Crystal & Symmetry & System & Theory & Remark & Result & observed \\
\hline
ordered Ta3Te1.5S0.5 & Amm2, No. 38 & -3% uniaxial strain along [010], other dimensions held & HSE06+D3(BJ) & - & calculated E_gap 0.00 eV & - \\
MgBeGe2AsP3 & P1 & - & DFT-r2SCAN & - & ΔEf -0.31 eV/atom & - \\
HfTi2S6 & P-31m & -0.5% biaxial strain in the (0001) plane & r2SCAN+D3(BJ) & - & (0001) out-of-plane strain 0.210 % & - \\
CrReNi8 & P4/m & - & DFT-r2SCAN & - & average volume per atom 10.8 Å^3/atom & - \\
VSe2 & P6_3/mmc, No. 194 & on the lattice of VS2 & DFT-PBEsol & - & calculated E_gap 0.00 eV & - \\
SrCdSi & I-4m2, No. 119 & on the lattice of SrAgSi & DFT-r2SCAN & - & ρ0 × λ (∥ c) 72.51 10⁻¹⁶ Ω m² & - \\
SrMgSi4 & P6/mmm & - & PET-MAD-S 1.6 (machine-learned potential) & - & shear modulus (VRH average) 29.97 GPa; Hill Young's modulus EH 74.46 GPa; C11 87.09 GPa; C12 49.16 GPa; C13 15.29 GPa; C33 100.9 GPa & - \\
RbNaCdO2 & C2/m, No. 12 & - & DFT-HSE06 & - & average volume per atom 18.0 Å^3/atom & - \\
Al5AsSb4 & R3m & +0.75% shear strain between [0001] and [11-20] & MACE-MPA-0 (machine-learned potential) & - & energy difference ΔE with respect to the unstrained lattice 0.114 meV per atom; shear stress 0.171 GPa & - \\
SrNi2Si & Pmmn, No. 59 & - & PET-OMat-S (machine-learned potential) & without LO-TO splitting & top zone-centre optical mode 391 cm-1 & - \\
Ti2AlC MAX phase & P6_3/mmc, No. 194 & - & DFT-r2SCAN & - & intrinsic resistivity at 300 K 11.2 micro-ohm cm & resistivity 22.7 μΩ cm (ceramic) \\
HfRu2Ge & P4/mmm, No. 123 & - & MS2 & - & ΔEf -0.66 eV/atom & - \\
β-PbO2 & P42/mnm & - & DFT-r2SCAN & - & frequency of the lowest Γ-point optical mode (negative values denote imaginary frequencies) 45.54 cm-1 & - \\
MgSb2F8 & C2/m, No. 12 & - & HSE06+D3(BJ) & doubtful & hole effective mass (harmonic mean over directions) 2.910 mₑ & - \\
Ga2MoWO8F2 & P-4m2 & - & DFT-PBEsol & - & calculated E_gap 3.16 eV & - \\
ordered Hf0.2Ti0.8Se2 & P-3m1, No. 164 & - & r2SCAN+rVV10 & - & frequency of the lowest Γ-point optical mode (negative values denote imaginary frequencies) 14.87 cm-1 & - \\
YSeF & P-6m2 & - & DFT-r2SCAN & - & static dielectric constant ε0 17.0 & - \\
ordered Ta1.5Nb0.5Mo & P4/mmm, No. 123 & - & DFT-PBEsol & - & compression modulus 224 GPa & - \\
WNiP & P-62m, No. 189 & - & DFT-PBEsol & - & intrinsic resistivity at 300 K 86.0 micro-ohm cm & - \\
Sc3CuRh2Ga3 & P-62m, No. 189 & - & PET-OMAD-S (machine-learned potential) & - & shear modulus (VRH average) 31.33 GPa; Hill Young's modulus EH 85.79 GPa; C11 163.7 GPa; C12 85.23 GPa; C13 104.4 GPa; C33 104.8 GPa & - \\
V9Ti2Re & Cmmm, No. 65 & +1% biaxial strain in the (010) plane & PET-OMat-S (machine-learned potential) & without LO-TO splitting & top zone-centre optical mode 262 cm-1 & - \\
SrTa2Si2C & P4/mmm, No. 123 & - & SOGGA11 & - & density of states within about 0.2 eV of the Fermi energy 0.414 states/eV per atom; shear modulus (VRH average) 70.71 GPa; Hill Young's modulus EH 177.4 GPa; C11 274.2 GPa; C12 104.9 GPa; C13 50.12 GPa & - \\
Li2AgF3 & Immm, No. 71 & - & vdW-DF3-opt1 & - & ΔEf -2.33 eV/atom & - \\
Hf2TiSnC4 & P3m1, No. 156 & - & mBJ & - & CBM effective mass 0.65 mₑ & - \\
Rb2BaCd2O4 & C2/m & - & MACE-MPA-0+D3(BJ) (machine-learned potential) & - & shear modulus (VRH average) 19.90 GPa; Hill Young's modulus EH 51.56 GPa; Poisson's ratio (Hill) 0.295; aggregate compressional wave velocity VP 3.661 km/s; transverse elastic wave velocity in the polycrystal 1.973 km/s; Debye temperature from elastic wave velocities 235.7 K & - \\
SnSiO4 & I41/a & - & HSE06+BSE & - & real part of the complex refractive index at 589 nm with excitonic effects 2.012 & - \\
A15 Zr3Sn & Pm-3n, No. 223 & - & DFT-r2SCAN & - & density 7.281 g/cm3; average nearest-neighbor distance 2.901 Å; lattice parameter a 5.635 Å; average distance from the Zr site to its 14 nearest neighbors 3.275 Å & a = 5.634 Å (beta-W type, Guinier X-ray diffraction) \\
Co3Al2 & R-3m, No. 166 & - & DFT-PBEsol & - & compression modulus 154 GPa & - \\
CuTaO3 & R-3, No. 148 & - & DFT-PBEsol & doubtful: the cell is unstable against strain in DFT & C11 220.7 GPa; C12 135.7 GPa; C13 46.69 GPa; C33 105.1 GPa; C44 -10.26 GPa & - \\
Cs2Zn2SnTe4 & C2/m, No. 12 & on the lattice of Cs2Cd2SnTe4 & DFT-r2SCAN & - & frequency of the lowest Γ-point optical mode (negative values denote imaginary frequencies) 19.41 cm-1 & - \\
LuPd2Ag & P4/mmm, No. 123 & on the lattice of ScPd2Ag & AM05 & - & calculated E_gap 0.00 eV & - \\
ordered YTe0.5S0.5 & R3m, No. 160 & - & DFT-HSE06 & without LO-TO splitting & top zone-centre optical mode 306 cm-1 & - \\